clean (110) surface of molybdenum, band of the rock of CH3 bonded to Al (mixed with the rock of CH3 bonded to Al and Mo; the higher in wavenumber of 2 such; one mode per cell) at the reacting site after the step AlHMe2 → AlMe2* + H*, cell covering 1.1 square nanometres; DFT-PBEsol (remark: such values missed their lab check in r2SCAN+rVV10; the product may have lower forms); harmonic wavenumber 661 cm-1
1L-BN on polar 1L-Al2Se3 (α-In2Se3 type), √7×√7 on √3×√3 cells, rotated by 11°, the polar layer strained to fit, the polar layer's dipole away from BN, which lies on its sixfold side; optB86b-vdW (remark: not checked against measurements; sensitive to the choice of valence shells); interlayer binding energy 18.42 meV/Å²; interlayer spacing between the facing atomic planes 3.450 Å
Na-In co-doped h-BN-like ZnO (16.7% Na, 16.7% In of cation sites), constrained to be planar, fully relaxed, single Zn32Na8In8O48 SQS; DFT-PBEsol (remark: not checked against measurements); energy relative to the wurtzite phase 42.6 meV per formula unit
reaction Ni(tmeda)* → Ni(CH3N(CH3)CH2CHN(CH3)CH3)* + H* on Al-terminated NiAl(100), tmeda: tetramethylethylenediamine; rev-vdW-DF2 (remark: the barrier may be too low, as DFT didn't follow the whole path); C-H distance in the transition state (breaking bond) 1.50 Å; magnitude of the transition state's imaginary frequency (rigid slab) 981 cm-1; net Bader charge on the adsorbate in the transition state -1.63 e; zero-point correction to the forward barrier -0.18 eV
hexagonal La2O3 (space group P-3m1), Co_La defect, charge -1, spin 3/2, about C3v symmetry, nucleus: La with 8 O at 2.35 to 3.24 Å, 5.32 Å from the atom with the most spin; DFT-HSE06 (remark: hardly checked against measurements for such a metal; the isotropic part lacks core polarization); isotropic ¹³⁹La hyperfine coupling a 1.19 MHz; axial ¹³⁹La hyperfine coupling b (A∥ = a + 2b) 0.35 MHz
substitutional W at the Ru site of the Σ5 (210)[001] symmetric tilt grain boundary in CsCl-type RuAl, solute swapped for a Ru atom 0.5 Å from the plane of the boundary, one per 1.19 nm² of boundary area; DFT-r2SCAN (remark: not checked against measurements); segregation energy from a substitutional site in bulk RuAl (negative if bound) -0.41 eV
bare buckled-dimer Ge(100)-p(2×2) + F (9.4 nm⁻²), recoil ejection of GeF from the surface, GeF launched outward along the surface normal as a whole with 5.927 eV, one trajectory, 2 Ge-Ge and 2 Ge-F bonds to the substrate, Ge 1.73 Å under the highest atom, 1.28 nm² surface cell, 0 K; r2SCAN molecular dynamics; rise of the GeF (at 150.38 fs) 3.54 Å; rise of the GeF (at 179.8 fs) 4.03 Å; rise of the GeF (at 212.49 fs) 4.53 Å
near-interface Ge dangling bond with two Si and one Ge back-bonds at SiO2 on strain-relaxed Si0.25Ge0.75(001), 0.9 Å into the Si0.25Ge0.75 from interface 1, total charge 0, reaction: Ge• + HF → Ge-F + H; RPBE (remark: one path at one site in one model; the released atom ends up bonded, not free; an end point may not be fully relaxed; not checked against measurements); forward barrier 1.13 eV
clean (111) surface of iridium, band of the bend of CH bonded to two C and Pt (mixed with the C-C stretch of CH bonded to two C and Pt; the highest in wavenumber of 4 such; one mode per cell) at the reacting site after the step Pt(MeCp)Me3 → C9H15Pt* + H* (Pt(MeCp)Me3 dissociates at a C-H bond of the ring's methyl), cell covering 1.0 square nanometres; DFT-PBEsol (remark: not checked against measurements; the product may have lower forms); infrared intensity (per cell, field normal to the surface) 0.0 km/mol
Zr (space group P63/mmc), Pd hopping between interstitial positions; RPBE on r2SCAN geometries (remark: the same calculation in r2SCAN missed its lab check); energy of the highest saddle above the substitutional guest 1.63 eV
amorphous In-Zn oxide (In:Zn = 2:1), Zn atom (bonded to 4 O; to 5 O without the defect; 3.34 Å from the defect) at interstitial H (charge -1; as H on metal; nearest metals Zn at 1.7 Å, In at 2.1 Å, In at 3.0 Å, Zn at 3.3 Å and In at 3.9 Å); DFT-r2SCAN (remark: such values missed their lab check; a learned potential made the glass; usually not the lowest form at this charge); quadrupole coupling C_Q of ⁶⁷Zn 27.3 MHz; field-gradient asymmetry η 0.50
inward diffusion of B at the Si-terminated ZrSi2(021) surface, axes c < a < b, 1.6 B atoms/nm², from its most stable site on the surface to that up to 2.58 Å deep; r2SCAN+rVV10 on rescaled rev-vdW-DF2 geometries (remark: not checked against measurements; the saddle leads to a state with a displaced host atom); overall barrier (without zero-point energy) 1.44 eV
one H atom on free-standing graphene with a divacancy, at the energetically deepest site; rev-vdW-DF2 on r2SCAN+rVV10 geometries (remark: bonds of the sheet break open); net spin moment 1 μB
2H-AlN, (Ti_Al–H_i) defect complex, charge -1, spin 1/2, about Cs symmetry, nucleus: Al with 4 N at 1.85 to 1.91 Å, 3.25 Å from the atom with the most spin, mean of 2 alike; r2SCAN on HSE06 geometries; quadrupole coupling eQVzz/h of ²⁷Al -3.28 MHz; net spin on the atom (in its Voronoi cell) 0.004 electrons
hexagonal GaN, (B_Ga–Ga_i) defect complex, charge 0, Cs symmetry, local vibrational mode: the 3rd highest of 4, in a phonon gap; RPBE at r2SCAN's lattice (remark: its lab check passed, but had no case like this); harmonic wavenumber 416 cm-1
gaseous SbHMe, name: hydrido(methyl)antimony; binary-encounter-Bethe (BEB) theory on G0W0 levels//ωB97X-D3(BJ) (remark: not checked against measurements); total electron-impact ionization cross section at 70 eV 8.80 Å²; total electron-impact ionization cross section at 100 eV 8.09 Å²; total electron-impact ionization cross section at 200 eV 5.93 Å²; total electron-impact ionization cross section at 500 eV 3.28 Å²; total electron-impact ionization cross section at 1000 eV 1.94 Å²
reaction Hf(CH3O)(MeCp)2(NH3)* → Hf(CH3O)(MeCp)2* + NH3* on Hf/N-terminated HfN(100); rev-vdW-DF2; Hf-N distance in the transition state (breaking bond) 2.94 Å; magnitude of the transition state's imaginary frequency (rigid slab) 159 cm-1; net Bader charge on the adsorbate in the transition state -0.49 e; zero-point correction to the forward barrier 0.05 eV
α-cristobalite SiO2(101) with a single-silanol density of 4.9 nm⁻², reaction Al-O-H* + TiCl4 → Al-O-TiCl3* + HCl (next cycle's ligand exchange; following O-H* + AlMe3 → O-AlMe2* + CH4 and then O-AlMe2* + H2O → O-AlMe(OH)* + CH4 and then O-AlMe(OH)* + H2O → O-Al(OH)2* + CH4; the grafted Al is bonded to one O and one OH of the surface), calculated in a cell of 1.63 square nanometers; r2SCAN+rVV10 (remark: the starting surface has a lower form); highest occupied level of the slab (before the step, relative to vacuum) -7.56 eV; lowest unoccupied level of the slab (before the step, relative to vacuum) -1.39 eV; change in the cell's outward dipole (at the transition state, from the surface before the step) -0.31 e Å
a-Ta3N5, reaction Ta-N + H2 → Ta-H + H-N of one molecule with one Ta-N bond, representative Ta–N bond of 2.01 Å, attacked Ta 6-coordinated by N, leaving N bonded to 4 Ta at 87°, 94° and 152° to the bond, product state; r2SCAN+rVV10 (remark: a learned potential made the glass; other bonds change too; the attacked bond doesn't fully break); distance from the attacked Ta to the leaving N 2.06 Å; distance from the attacked Ta to the molecule's attacking H 2.02 Å; distance from the molecule's attacking H to the transferred H 2.04 Å; distance from the leaving N to the transferred H 1.05 Å
self-trapped holes (a peroxide at charge +2) in amorphous Ga-Zn oxide (Ga:Zn = 1:2), on atoms within a few Å of an O site at the top of the valence band, originally bonded to Zn at 1.94 Å, Zn at 1.95 Å, Zn at 1.99 Å, Zn at 2.04 Å; DFT-HSE06 (remark: a learned potential made the glass; not checked against measurements, and a related check on crystals missed; one site in one model); transition level below conduction band (+2/0) 2.36 eV; transition level above valence band (+2/0) 0.41 eV
bare monoclinic ZrO2(-111), surface O atom (bonded to 2 Zr, and to Si of the adsorbate; 0.1 Å above the adsorbate-free surface's top heavy atom) beside intact adsorbed SiF4, coverage 0.75 per nm²; r2SCAN on r2SCAN+rVV10 geometries (remark: at best metastable, as a reacted form is lower); Bader charge of O (ground state) -1.48 e; Bader charge of O (with the core hole, counting its charge) -0.86 e
first saddle point on the reaction path for Si–O bond breaking by water with H2SO4 assistance in the water-solvated SiO2 model cluster Si(OSiH3)3-OH, 3 further explicit waters, etchant at 1 mol/L, its parts already together, associative path; at this point: Si-O forms and H transfer; B3LYP-D4/C-PCM; Si-O distance (bond to the leaving group) 1.744 Å; magnitude of the imaginary frequency 139 cm-1; Si-O distance (forming bond) 2.318 Å; angle between the forming bond and the bond to the leaving group 177 degrees
Si–O bond cleavage in Si(OSiH3)F2-OSiH3 (a cluster model of SiO2) by HF in aqueous solution, associative pathway, 2 additional explicit waters, etchant concentration 1 mol/L; ωB97M-V/C-PCM//B3LYP-D4 (remark: this method missed its lab check); Gibbs energy of the third transition state relative to the separated reactants (Si-O breaks, 25 °C) 45.3 kJ/mol; Gibbs energy of the product complex relative to the separated reactants (25 °C) 35.4 kJ/mol
amorphous ternary oxide containing indium and gallium in a mole ratio of 1 to 1, O atom (bonded to 2 Ga; to 3 Ga without the defect; 2.64 Å from the defect) at an O vacancy holding one H (charge -1; as H on metal; the missing O was bonded to 2 In and 2 Ga; nearest metals Ga at 2.3 Å, In at 2.3 Å, Ga at 2.5 Å, In at 2.7 Å and Ga at 2.8 Å); HSE06 on r2SCAN geometries (remark: such values missed their lab check; a learned potential made the glass; it may ionize in a larger cell; metals trap two of the electrons, and in HSE06 such forms are almost never as stable as charge +1); quadrupole coupling C_Q of ¹⁷O 6.08 MHz
Ca/Ge co-substituted wurtzite AlN with cation-site fractions of 4.17% Ca and 4.17% Ge, fully relaxed, one Al44Ca2Ge2N48 SQS, lowest unconstrained polarization switching pathway found for 48 f.u.; r2SCAN+rVV10; volume per cation site (at the transition state) 21.66 Å³; c/a ratio (at the transition state) 1.611; calculated band gap (at the transition state) 3.6 eV
atomic I adsorbed on Al-terminated D023-ZrAl3(110); rev-vdW-DF2; shortest bond from adsorbate I to surface Al 2.76 Å
silicon-doped TiO2 in the anatase (I41/amd) structure (Si on 3.12% of Ti sites, 9.1×10²⁰ Si atoms per cm³), periodic dopants in the neutral charge state, lattice vectors of the r2SCAN-relaxed undoped host, spin-orbit effects omitted; LAK on r2SCAN geometries (remark: not checked against measurements); shift on doping of the lowest level into which the valence band edge splits -0.049 eV; spectral weight of the lowest level into which the valence band edge splits 47 %; shift on doping of the second-lowest level into which the valence band edge splits 0.109 eV; spectral weight of the second-lowest level into which the valence band edge splits 48 %
luzonite-type AlGa3As4, Cu_i defect, atomically ordered alloy, each species in equilibrium with its pure elemental phase; DFT-HSE06 (remark: a lower state may be missing; the guest may have taken a host atom's site; not checked against measurements); formation energy with Fermi level at valence band top (charge -1) 3.66 eV
amorphous In-Ga-Zn oxide (In:Ga:Zn = 2:1:2), O atom (bonded to 2 In and 2 Ga at 1.91 to 2.38 Å), defect-free, quenched sample 7; DFT-r2SCAN (remark: such values missed their lab check; a learned potential made the glass); quadrupole coupling C_Q of ¹⁷O 3.19 MHz; field-gradient asymmetry η 0.39
the reaction Ru(EtCp)2* → Ru(cyclo[C(CH2CH3)CCHCHCH])(EtCp)* + H* on Ru(10-15) precovered with 1.2 (EtCp) per nm², 1.69 nm² cell; harmonic transition-state theory on r2SCAN+rVV10//rev-vdW-DF2 (remark: the same calculation in rev-vdW-DF2 missed its lab check on clean surfaces' barriers; an adsorbate's ring lies on the surface, and has nearly left its metal; an adsorbed state may be short-lived; may be too fast, as any rise to the separated fragments isn't counted); log10 of the forward rate constant in s⁻¹ (200 °C) 9.2; log10 of the forward rate constant in s⁻¹ (300 °C) 9.8; log10 of the forward rate constant in s⁻¹ (400 °C) 10.3
SiH2I on the Si-terminated IrSi(011) surface (axes b < a < c) with a precoverage of 19.1 Ir per nm², 1.57 nm² of surface per periodic cell; rev-vdW-DF2 (remark: the surface itself rearranges; an adsorbed state may be short-lived); net Bader charge on the adsorbate 0.74 e; work function change on adsorption -0.40 eV; highest harmonic wavenumber of the adsorbate 2142 cm-1
amorphous ternary oxide containing indium and zinc in a mole ratio of 1 to 3, O atom (neighbours Zn at 1.94 Å (which has 4 O), Zn at 1.96 Å (4 O), Zn at 2.01 Å (4 O), Zn at 2.01 Å (3 O); 2.4 Å from the defect) at an O vacancy (charge 0; the missing O was bonded to 2 In and 1 Zn; nearest metals Zn at 1.2 Å, In at 1.9 Å, In at 2.1 Å, Zn at 3.2 Å and Zn at 3.4 Å); LAK with a full core hole on r2SCAN geometries (remark: such values missed their lab check; a learned potential made the glass); shift of the onset of the O K-edge absorption (relative to the same atom without the defect) 0.14 eV; shift of the centroid of the O K-edge absorption (relative to the same atom without the defect) -0.10 eV